At the r2SCAN+rVV10 level, Al2O3(01−12) (corundum structure) with an In(101) overlayer shows an interfacial distance of 2.47 Å.

According to r2SCAN+rVV10, F-43m ScAuSn(100) on R-3m NaTlO2(10-14) has an interface separation energy of 1.16 J/m², a shortest interatomic distance across the interface of 1.79 Å and an interfacial dipole of 0.164 eV.

According to r2SCAN+rVV10 with HSE06 band edges, tetragonal TaRu(101) deposited on tetragonal SrS2(001) (remark: this method failed a lab check: a barrier's change between two metals on one substrate) has an electron barrier height of 1.09 eV and a hole barrier height of 1.29 eV.

At the r2SCAN+rVV10 with HSE06 band edges level, cubic PbTe(100)/orthorhombic ScAlN2(010) [wurtzite (10-10)] shows a valence band offset ΔE_v (positive if lower in ScAlN2) of 1.10 eV and a conduction band offset ΔE_c (positive if lower in ScAlN2) of -2.72 eV.

According to r2SCAN+rVV10 with HSE06 band edges, cubic CaO(100)/rhombohedral GeTe(11-20), lattice match 2 has a valence band offset ΔE_v (positive if lower in GeTe) of -1.94 eV and a conduction band offset ΔE_c (positive if lower in GeTe) of 2.67 eV.

At the r2SCAN+rVV10 level, cubic YH2(111) on top of cubic CeO2(111) shows a shortest interatomic distance across the interface of 2.13 Å and an interfacial dipole of -1.68 eV.

According to r2SCAN+rVV10 with HSE06 band edges, cubic Au(111) deposited on trigonal Ge2Sb2Te5(0001) (remark: this method failed a lab check: a barrier's change between two metals on one substrate) has an electron barrier height of 0.0530 eV and a hole barrier height of 0.280 eV.

According to r2SCAN+rVV10, hexagonal V2AlC(0001) on top of hexagonal Ru(10-10), lattice match 3 has an interface separation energy of 5.87 J/m², a shortest interatomic distance across the interface of 2.20 Å and a Φ(V2AlC) − Φ(Ru) of -0.0912 eV.

At the r2SCAN+rVV10 level, tetragonal ZrO2(100) on top of tetragonal CaGeN2(001), lattice match 2 shows an interface separation energy of 1.96 J/m², a shortest interatomic distance across the interface of 1.85 Å and an interfacial dipole of 0.796 eV.

At the HSE06+SOC level, the In0.375Ga0.625As0.4375P0.5625/In0.0625Al0.9375As0.5625P0.4375 heterojunction (substrate: GaAs(001)) shows a conduction band offset ΔE_c (positive if lower in In0.375Ga0.625As0.4375P0.5625) of -0.0210 eV, a valence band offset ΔE_v (positive if lower in In0.0625Al0.9375As0.5625P0.4375) of 0.495 eV, a calculated bandgap of In0.375Ga0.625As0.4375P0.5625 of 1.48 eV and a calculated bandgap of In0.0625Al0.9375As0.5625P0.4375 of 1.95 eV.

According to r2SCAN+rVV10, P21/c MoO2(100) on Pnma Co2Si(001), fit 2 has an interface separation energy of 1.94 J/m², a shortest interatomic distance across the interface of 1.82 Å and a Φ(MoO2) − Φ(Co2Si) of -0.522 eV.

At the r2SCAN with HSE06 band edges level, the interface between Nb3Ge and Si(111) shows an electron barrier height of 0.436 eV and a hole barrier height of 0.683 eV.

According to HSE06+SOC, the GaN/AlxGa1−xN (x = 0.375) heterojunction (substrate: Al0.375Ga0.625N(0001)) (remark: this method failed a lab check: barrier for holes) has a valence band offset ΔE_v (positive if lower in Al0.375Ga0.625N) of 0.328 eV.

At the HSE06+SOC level, the ZnS1−xSex (x = 0.6875)/Ge heterojunction (substrate: Ge(110)) shows a valence band offset ΔE_v (positive if lower in Ge) of -1.65 eV, a calculated bandgap of ZnS0.3125Se0.6875 of 2.38 eV and a calculated bandgap of Ge of 0.716 eV.

At the r2SCAN+rVV10 level, tetragonal TiAl(110) on top of hexagonal YSF(10-10) (remark: this method failed a lab check: work of separation) shows an interface separation energy of 0.804 J/m².

According to HSE06 with r2SCAN's spin-orbit shift, a bilayer with CaI2 on top of PtTe2 has a calculated bandgap of PtTe2 of 0.646 eV and a calculated bandgap of CaI2 of 4.65 eV.

According to r2SCAN+rVV10, hexagonal WS2(0001) on top of rhombohedral NaInSe2(01-12), lattice match 2 has an interface separation energy of 0.195 J/m², a shortest interatomic distance across the interface of 3.39 Å and an interfacial dipole of 0.0846 eV.

At the r2SCAN+rVV10 with HSE06 band edges level, cubic LuIr2(111) deposited on hexagonal CdSe(0001)B, lattice match 2 (remark: this method failed a lab check: a barrier's change between two metals on one substrate) shows an electron barrier height of -0.147 eV and a hole barrier height of 1.60 eV.

At the HSE06+SOC level, the CdS1−xTex (x = 0.25)/In0.5Al0.1875Ga0.3125As0.5625P0.4375 heterojunction (substrate: InP(110)) shows a valence band offset ΔE_v (positive if lower in In0.5Al0.1875Ga0.3125As0.5625P0.4375) of -0.450 eV, a calculated bandgap of CdS0.75Te0.25 of 1.38 eV and a calculated bandgap of In0.5Al0.1875Ga0.3125As0.5625P0.4375 of 1.15 eV.

At the r2SCAN+rVV10 level, hexagonal FeSn(0001) on top of hexagonal AlB2(0001) shows an interface separation energy of 3.21 J/m², a shortest interatomic distance across the interface of 2.12 Å and a Φ(FeSn) − Φ(AlB2) of -1.27 eV.

At the r2SCAN+rVV10 with HSE06 band edges level, Pm-3m ScPt3(110) on Ia-3 La2O3(110) (remark: this method failed a lab check: a barrier's change between two metals on one substrate) shows an electron barrier height of 1.42 eV and a hole barrier height of 3.49 eV.

At the r2SCAN+rVV10 with HSE06 band edges level, MgBr2 on PtS2 shows a conduction band offset ΔE_c (positive if lower in PtS2) of 2.12 eV.

According to HSE06+SOC, the AlP/GaP heterojunction (substrate: GaAs0.5625P0.4375(001)) has a conduction band offset ΔE_c (positive if lower in AlP) of 0.432 eV, a valence band offset ΔE_v (positive if lower in GaP) of -0.630 eV, a calculated bandgap of AlP of 2.07 eV and a calculated bandgap of GaP of 1.87 eV. As measured, the interface of AlP with GaP (zincblende) has a valence band offset of 0.55 eV (GaP's edge is the higher).

According to r2SCAN+rVV10, tetragonal Ba2ZrO4(001) on top of hexagonal InN(11-20) has an interface separation energy of 1.82 J/m², a shortest interatomic distance across the interface of 2.26 Å and an interfacial dipole of -3.21 eV.

According to HSE06+SOC, the MgS1−xSex (x = 0.125)/Zn0.5625Cd0.125Mg0.3125S0.8125Se0.1875 heterojunction (substrate: GaAs(001)) has a conduction band offset ΔE_c (positive if lower in MgS0.875Se0.125) of -0.486 eV, a valence band offset ΔE_v (positive if lower in Zn0.5625Cd0.125Mg0.3125S0.8125Se0.1875) of -0.695 eV, a calculated bandgap of MgS0.875Se0.125 of 4.23 eV and a calculated bandgap of Zn0.5625Cd0.125Mg0.3125S0.8125Se0.1875 of 3.05 eV.

At the r2SCAN+rVV10 level, Cc Ga2Se3(010) on Fm-3m BaF2(110) shows an interface separation energy of 0.498 J/m², a shortest interatomic distance across the interface of 1.82 Å and an interfacial dipole of 1.40 eV.

At the HSE06 with r2SCAN's spin-orbit shift level, a bilayer with WTeSe on top of WSTe shows a calculated bandgap of WSTe of 1.65 eV and a calculated bandgap of WTeSe of 1.49 eV.

At the r2SCAN+rVV10 level, R-3c LaCuO3(01-12) on F-43m VFeSb(110) shows a shortest interatomic distance across the interface of 1.70 Å and an interfacial dipole of 2.34 eV.

According to r2SCAN+rVV10, cubic Cu(111) on top of orthorhombic TlAgTe(001) (remark: this method failed a lab check: work of separation) has an interface separation energy of 1.44 J/m².

According to r2SCAN+rVV10, a bilayer with MoxW1−xTe2 (x = 0.5) on top of PtSSe has a binding energy E_b of 15.8 meV/Å², an interlayer distance of 3.69 Å and an interfacial dipole of -0.0592 eV.

At the r2SCAN+rVV10 level, hexagonal Hf5Ge3(10-10) on top of orthorhombic BaB2Se6(001) shows a shortest interatomic distance across the interface of 2.56 Å and an interfacial dipole of -0.965 eV.

At the r2SCAN+rVV10 with HSE06 band edges level, Pm-3m SmRh(110) on R-3m Ba3Nb2O8(01-15) (remark: this method failed a lab check: a barrier's change between two metals on one substrate; 4f levels left out) shows an electron barrier height of 0.773 eV and a hole barrier height of 5.42 eV.